Ba3Fe3Si2TaO14 (P321) was studied in PBEsol+DMFT (remark: not the ground state), where its long-time d-shell moment in the paramagnet (maximum over sites) equals 4.688 μ_B and its highest instantaneous on-site magnetic moment of the d electrons equals 4.716 μ_B. Within mBEEF, neutral H_{i} in TiHf6N7 (R-3) (28-site supercell, all Δμ = 0 relative to the elemental phases) (remark: doubtful: it includes the strain energy of another functional's geometry) is found to have a formation energy of 1.59 eV. Within DFT (r2SCAN), MnFe6Ga6 (Immm) is found to have a DOS near EF (about ±0.4 eV) of 0.397 states/eV per atom, a spin polarization near EF of -11.04 % and a highest spin moment of any atom of 3.846 μ_B. A (001) slab of rhodium (Fm-3m) (13.2 Å thick film) was studied in MEAM (force field), where its surface energy σ equals 2.91 J/m2. Within DFT (r2SCAN), La_{Ca} in TaAgCaS4 (Cmcm) (substituted fraction x = 1/4) is found to have a length of lattice vector a of 7.706 angstrom, a unit-cell edge length b of 11.33 angstrom, a c of 8.191 angstrom, an average nearest-neighbor distance at the 6-coordinate dopant site of 2.879 angstrom and a volume change per atom of 1.157 %. Within GAM, Cd_{Al} in AlCo2Si2 (P-3m1) (substituted fraction x = 1/9) is found to have a ΔE_sub of 2.78 eV. Within DFT-PBEsol, skutterudite rhodium triphosphide is found to have a DOS near EF (about ±0.4 eV) of 0.131 states/eV per atom. Fe_{Zr} in AlB2-type zirconium diboride (P6/mmm) (substituted fraction x = 1/8) was studied in MS0 (remark: doubtful: it includes the strain energy of another functional's geometry), where its ΔE_sub equals 3.79 eV. monoclinic lanthanum tantalate (P21/c) was studied in RS-DDH, where its computed largest energy gap near the Fermi level equals 5.501 eV and its computed HOMO-LUMO gap equals 5.501 eV. Within r²SCAN+SOC, a (100) slab of Rh2LaSi2N (I4/mmm) (4.0 Å thick film) is found to have a computed band gap of 0.00 eV. A (001) slab of SnPb2S3 (Immm) (12.4 Å thick film) was studied in HSE12s, where its computed lowest direct bandgap equals 1.362 eV. Within MVS, CrTi4N5 (R-3m) is found to have a DOS near EF (about ±0.4 eV) of 0.386 states/eV per atom, a spin polarization near EF of -3.47 % and a highest spin moment of any atom of 2.669 μ_B. Within DFT (LDA), NiCaBa3 (R-3m) is found to have a DOS near EF (about ±0.4 eV) of 0.902 states/eV per atom. Within hybrid DFT (HSE06), the (010) surface of Ni3AgSn2Sb (Cm) (6.2 Å film) is found to have a WF of 4.39 eV. A sheet of WSTe (Pm) (2 layers) was studied in optB88-vdW, where its cleavage energy equals 0.43 J/m2. Within MS0, neutral Se_{S} in HgAg2GeS2Se2 (C2) (32-site supercell, all Δμ = 0 relative to the elemental phases) (remark: doubtful: it includes the strain energy of another functional's geometry) is found to have a formation energy of 0.05 eV.